{"compound": "hydroxylated rutile SnO2(110), with 4.7 terminal OH and 4.7 bridging OH per nm²", "system": "reaction OH* + BuSH → SBu* + H2O (BuSH = butanethiol), 1.29 nm² cell", "method": "r2SCAN+rVV10", "remark": "sensitive to the slab's thickness", "Bader net atomic charge of the reacting Sn at the saddle point [e]": 2.46, "Bader net atomic charge of the reacting O at the saddle point [e]": -1.27, "Bader net atomic charge of the reacting S at the saddle point [e]": -0.51, "Bader net atomic charge of the reacting H at the saddle point [e]": 0.58}